{"compound": "Ta4GeS7", "space_group": "R3m", "system": "middle impurity pair", "method": "rVV10", "DOS within ~0.4 eV of EF [states/eV per atom]": 0.586, "pair interaction energy E_int (negative values indicate attraction) [eV]": 0.034}
{"compound": "MoWRh6Al4", "space_group": "I4/mmm", "method": "LDA", "DOS within ~0.4 eV of EF [states/eV per atom]": 0.399}
{"compound": "Mg14CuAl", "space_group": "P-6m2", "method": "HISS", "DOS within ~0.4 eV of EF [states/eV per atom]": 0.275}
{"compound": "YPt9Ga2", "space_group": "P4/mmm", "system": "neutral H interstitial defect (H_i), 24 atoms per supercell", "method": "r2SCAN+SOC", "DOS within ~0.4 eV of EF [states/eV per atom]": 0.497}
{"compound": "4H-NbSe2", "space_group": "P-6m2", "system": "Na substituting for Nb (site 1 of 3), 1 in 16", "method": "r2SCAN+SOC", "remark": "doubtful: the cells may differ in a second way, such as a distortion that only some of them made, so their differences needn't come from the stated change", "DOS within ~0.4 eV of EF [states/eV per atom]": 0.614}
{"compound": "Mn2GeS4", "space_group": "I4_1/amd", "experiment": "Mn2GeS4 (orthorhombic, Pnma): ordered moment = 4.7 μB (for Mn, 4.2 K)", "method": "optPBE-vdW", "DOS within ~0.4 eV of EF [states/eV per atom]": 0.676, "spin polarisation near the Fermi level [%]": -44.38, "largest single-site spin moment (m_max) [μB]": 1.788}
{"compound": "Sc3SiC", "space_group": "Pm-3m", "method": "HSE06", "DOS within ~0.4 eV of EF [states/eV per atom]": 0.373}
{"compound": "TiIrGe", "space_group": "Pnma", "system": "neutral Ir monovacancy (VIr), 24 atoms per supercell", "method": "r²SCAN", "DOS within ~0.4 eV of EF [states/eV per atom]": 0.624}
{"compound": "La2Pd5P2", "space_group": "P4/mmm", "system": "Se substituting for P, 1 in 8", "method": "HSE06", "remark": "doubtful: this method may have relaxed the cell to another structure than the given one", "DOS within ~0.4 eV of EF [states/eV per atom]": 0.188}
{"compound": "Ni3Au4", "space_group": "I4/mmm", "system": "Pd atom occupying an Au lattice site (PdAu) (13-fold site), substituted fraction x = 1/20", "method": "optPBE-vdW", "DOS within ~0.4 eV of EF [states/eV per atom]": 1.185, "spin polarisation near the Fermi level [%]": -27.42, "net spin magnetic moment per cell [μB]": 5.139, "largest single-site spin moment (m_max) [μB]": 0.533}
{"compound": "NbWTi2C4", "space_group": "R-3m", "method": "AM05", "DOS within ~0.4 eV of EF [states/eV per atom]": 0.345}
{"compound": "CaY2Cu2Al7", "space_group": "R-3m", "method": "HISS", "DOS within ~0.4 eV of EF [states/eV per atom]": 0.290}